DFT results

r2SCAN+rVV10 predicts that Al4As2Se3 in C2 has a volume of 24 Å3/atom. hybrid DFT (HSE06) predicts that rhombohedral Ra3SrV2W2O12 in R-3 has a magnetic moment per atom of 0.0 μ_B/atom. DFT (r2SCAN) predicts that orthorhombic V2O5 in Pnma (element: Li) has a Li insertion capacity of 142 mAh/g. DFT (r2SCAN) gives rhombohedral V9Cr3Cu3Ga4SiC4 in R3 (no spin) a volume of 11 Å3/atom. DFT (r2SCAN) predicts that CoSi9 in P-3m1 has a density of 2.95 g/cm^3, a cohesive energy (E_coh) of 4.74 eV atom⁻¹ and a D(EF) of 0.167 per eV per atom. DFT (r2SCAN) gives monoclinic SiB5C in Cm an elastic shear modulus of 205 GPa and a Young's modulus E of 465 GPa. DFT (r2SCAN) gives rhombohedral Ca2PdZrO6 in R3 a density of 4.74 g/cm^3, an E_hull (compound itself excluded from the hull) of 69 meV per atom and a cohesive energy (E_coh) of 5.67 eV atom⁻¹. DFT (r2SCAN) predicts that the (001) surface plane of monoclinic LaO(OH) in P21/m has a valence band maximum below the vacuum level of 5.0 eV. r2SCAN+rVV10 gives Mg2Sc2Te5 in C2/c a volume of 28 Å3/atom. r2SCAN+U gives triclinic LiMn2O3 in P-1 a volume of 10 Å3/atom. r2SCAN+rVV10 gives Rh2WO7 in P21/c a volume of 11 Å3/atom. BEEF-vdW gives tetragonal YFeSi in P4/nmm a formation energy per atom of -0.6 eV atom⁻¹. hybrid DFT (HSE06) gives orthorhombic Sr3Sc2O6 in Cmce a computed E_gap of 4.1 eV. DFT (r2SCAN) predicts that the monoclinic MnTc3O8(110) surface in P2 (remark: may be polar) has a specific surface energy of 1.3 J m-2. DFT (r2SCAN) predicts that Co2Sn2Ge in P6/mmm has a magnetic moment per atom of 0.0 μ_B/atom. r2SCAN+rVV10 gives the rhombohedral NaRu(OH)6(10-11) surface in R-3 a specific surface energy of 0.5 J m-2.